crystal; symmetry; system; functional; result
BaCaAu₂Si₂; Pmm2; -; RPBE; density of electronic states g(E) within roughly 0.2 eV on either side of the Fermi level 0.591 states/eV per atom
TiGa₈; I4/mmm; -; DFT (r2SCAN); density of electronic states g(E) within roughly 0.2 eV on either side of the Fermi level 0.616 states/eV per atom
RuPd₂NiGe₂; P4̄m2; (001)-plane biaxial strain: +0.5%; DFT (r2SCAN); "density of electronic states g(E) within roughly 0.2 eV on either side of the Fermi level 0.701 states/eV per atom; E(ε) − E(0) 0.327 meV/atom; direction-averaged in-plane stress σ_ip (positive for tension) 0.814 GPa"
NiZnInSb; P3m1; +1.5% biaxial strain in (0001), no Poisson relaxation; DFT (PBE); "density of electronic states g(E) within roughly 0.2 eV on either side of the Fermi level 0.408 states/eV per atom; mean Fermi speed 7.480 10⁵ m/s; E(ε) − E(0) 4.439 meV/atom; direction-averaged in-plane stress σ_ip (positive for tension) 2.386 GPa"